Computed values

formula & symmetry & system & functional & theoretical minimum direct band gap [eV] \\
\hline
O$_{4}$Ru & C2/c, no. 15 & pressurized to 6 GPa & GW (G0W0@r2SCAN) & 4.135 \\
Al$_{2}$Ga$_{3}$In$_{2}$P$_{7}$ & R3m, no. 160 & under uniaxial strain of -1.5% in the [1-100] direction & HSE06 & 1.942 \\
C$_{7}$H$_{3}$F$_{2}$As & P2$_{1}$/m, no. 11 & pressurized to 2 GPa & HSE12s & 3.032 \\
As$_{2}$In$_{2}$SSeZn$_{2}$ & Pm, no. 6 & under +1.12% shear between [100] and [010] & PBEsol & 0.177 \\
Ag$_{7}$F$_{31}$Zr$_{6}$ & R-3, no. 148 & under uniaxial strain of +0.5% in the [11-20] direction & GW (G0W0@r2SCAN) & 5.856 \\
HfLa$_{2}$MgO$_{6}$ & R-3, no. 148 & - & evGW0@PBEsol & 8.181 \\
Cl & Cmce, no. 64 & - & DD-PBE0 & 4.820 \\
AlHf$_{2}$LiO$_{6}$ & Pmm2, no. 25 & - & PBEsol & 2.630 \\